* MoCoSi (F-43m): revPBE (remark: doubtful) spin polarization P close to the Fermi level 48.70 %